{"compound": "ordered Sn₀.₂₅Ge₀.₆₂₅Si₀.₁₂₅", "space_group": "P3m1", "system": "+3% uniaxial deformation along [0001], cell otherwise fixed", "method": "DFT-r2SCAN", "remark": "without LO-TO splitting", "highest-frequency Γ mode without LO–TO splitting [cm⁻¹]": 355}